Within r2SCAN+U ΔSCF, scaled to measurement, BaMg2Ga2N4 in P4/m is found to have an estimated E_abs (Ce³⁺, lowest 4f→5d) of 2.24 eV.
Na2InGaSe4 in P2/m (elements: metals) was studied in HSE06, where its minimum anti-site pair energy equals 0.68 eV.